According to r2SCAN meta-GGA, NbV2Pd9 (space group I4/mmm) has a net moment of 0.0 μB per atom.